Simulation summary

two-atom system of uncharged He and Hf in free space, lowest electronic state found, relative to the separate atoms
functional: scalar-relativistic CCSD(T)
remark: not checked against measurements
interaction energy (0.1 Å apart): 8956.9 eV
interaction energy (0.125 Å apart): 6135.0 eV
interaction energy (0.15 Å apart): 4399.3 eV
interaction energy (0.2 Å apart): 2446.0 eV
interaction energy (0.25 Å apart): 1477.3 eV
interaction energy (0.3 Å apart): 958.1 eV

an isolated pair of neutral Sr and Lu atoms, lowest electronic state found, relative to the separate atoms
functional: scalar-relativistic MP2
remark: not checked against measurements; less sure, as one determinant describes the pair poorly
interaction energy (0.5 Å apart): 3170.9 eV
interaction energy (2.2 Å apart): 3.713 eV
interaction energy (2.4 Å apart): 2.345 eV
interaction energy (2.6 Å apart): 1.492 eV
interaction energy (2.8 Å apart): 0.988 eV
interaction energy (3 Å apart): 0.749 eV

an isolated pair of neutral Ag and La atoms, lowest electronic state found, relative to the separate atoms
functional: scalar-relativistic r2SCAN
remark: not checked against measurements; r2SCAN's free La atom has a configuration that isn't the lowest in CCSD(T)
interaction energy (1.1 Å apart): 169.2 eV
interaction energy (1.2 Å apart): 106.9 eV
interaction energy (1.3 Å apart): 68.52 eV
interaction energy (1.4 Å apart): 44.30 eV
interaction energy (1.5 Å apart): 28.69 eV
interaction energy (1.6 Å apart): 18.48 eV

two-atom system of uncharged Ti and Pt in free space, lowest electronic state found, relative to the separate atoms
functional: scalar-relativistic ωB97M-V
remark: not checked against measurements
interaction energy (0.7 Å apart): 697.6 eV
interaction energy (0.8 Å apart): 400.2 eV
interaction energy (0.9 Å apart): 236.2 eV

an isolated pair of neutral Ca atoms, lowest electronic state found, relative to the separate atoms
functional: scalar-relativistic PBE0
remark: not checked against measurements
interaction energy (3 Å apart): 0.647 eV
interaction energy (3.25 Å apart): 0.329 eV
interaction energy (3.5 Å apart): 0.023 eV
interaction energy (3.75 Å apart): -0.131 eV

an isolated pair of neutral Tc and Cs atoms, lowest electronic state found, relative to the separate atoms
functional: scalar-relativistic CCSD(T)
remark: not checked against measurements
interaction energy (0.8 Å apart): 663.0 eV
interaction energy (0.9 Å apart): 423.1 eV
interaction energy (1 Å apart): 276.7 eV
interaction energy (1.1 Å apart): 181.2 eV
interaction energy (1.2 Å apart): 120.2 eV
interaction energy (1.3 Å apart): 79.66 eV

two-atom system of uncharged Br and Mo in free space, lowest electronic state found, relative to the separate atoms
functional: scalar-relativistic r2SCAN
remark: not checked against measurements
interaction energy (0.3 Å apart): 9214.1 eV
interaction energy (0.35 Å apart): 6143.2 eV
interaction energy (0.4 Å apart): 4288.6 eV
interaction energy (0.45 Å apart): 3123.0 eV
interaction energy (0.5 Å apart): 2245.6 eV
interaction energy (0.6 Å apart): 1201.7 eV

system of two uncharged Br atoms in free space, lowest electronic state found, relative to the separate atoms
functional: scalar-relativistic MP2
remark: not checked against measurements
interaction energy (2 Å apart): -1.361 eV
interaction energy (2.2 Å apart): -2.210 eV

system of two uncharged Ag atoms in free space, lowest electronic state found, relative to the separate atoms
functional: scalar-relativistic Hartree-Fock
remark: not checked against measurements
interaction energy (0.8 Å apart): 605.9 eV
interaction energy (0.9 Å apart): 376.7 eV
interaction energy (1 Å apart): 244.2 eV
interaction energy (1.1 Å apart): 160.5 eV
interaction energy (1.2 Å apart): 106.6 eV
interaction energy (1.3 Å apart): 71.67 eV

two-atom system of uncharged Na and Cl in free space, lowest electronic state found, relative to the separate atoms
functional: scalar-relativistic Hartree-Fock
remark: not checked against measurements
interaction energy (1.5 Å apart): 7.025 eV
interaction energy (1.6 Å apart): 3.675 eV
interaction energy (1.8 Å apart): -0.352 eV
interaction energy (2 Å apart): -2.178 eV

an isolated pair of neutral Tc atoms, lowest electronic state found, relative to the separate atoms
functional: scalar-relativistic r2SCAN
remark: not checked against measurements
interaction energy (0.7 Å apart): 895.5 eV
interaction energy (0.8 Å apart): 524.6 eV
interaction energy (0.9 Å apart): 304.3 eV

two-atom system of uncharged Sn and W in free space, lowest electronic state found, relative to the separate atoms
functional: scalar-relativistic r2SCAN
remark: not checked against measurements; lacks spin-orbit coupling, which matters here
interaction energy (1.1 Å apart): 183.1 eV
interaction energy (1.2 Å apart): 120.5 eV
interaction energy (1.3 Å apart): 79.35 eV
interaction energy (1.4 Å apart): 52.52 eV
interaction energy (1.5 Å apart): 34.31 eV
interaction energy (1.6 Å apart): 22.14 eV